We ran DFT (r2SCAN) on CuBe4 (#82) and found that its density ρ is 3.87 g/cm^3, its energy relative to competing phases is 5 meV atom⁻¹, its E_coh is 3.91 eV per atom and its electronic DOS g(EF) is 0.13 per eV per atom. When CaBiFeTiO6 (#146) is calculated with r²SCAN+U, the V/N is 11.9 Å^3/atom. We ran r²SCAN+DMFT at 600 K with J = 1.1 eV and a fixed double counting, paramagnetic, with an assumed rate for phonons on Ba2Mn3GaGeAs3 (#1) (j: 1.1, double counting: fixed, bands: r2scan, kelvin: 600) and found that its paramagnetic-state electrical resistivity at 600 K from dynamical mean-field theory is 4386 micro-ohm cm. We ran DFT (r2SCAN) on the (110) surface plane of HgGa2O4 (#62) and found that its surface energy per unit area is 0.99 J/m². We ran DFT (r2SCAN) on BiSbO3 (P41) and found that its V/N is 16.1 Å^3/atom. We ran DFT (r2SCAN) on HgGa2Te2 (#187) and found that its V/N is 33.0 Å^3/atom. When Ca4Tm2Pb2CO (#123) is calculated with revTPSS, the density ρ is 6.86 g/cm^3 and the electronic DOS g(EF) is 0.06 per eV per atom. When Hg2TeF5 (#92) is calculated with r²SCAN+rVV10, the V/N is 18.2 Å^3/atom.